{"formula": "hexagonal intermetallic CaZnIn(10-10) slab", "sg": "P-62m", "case": "12.6 Å film", "xc": "HSE06", "remark": "doubtful", "work function Φ [eV]": 3.06}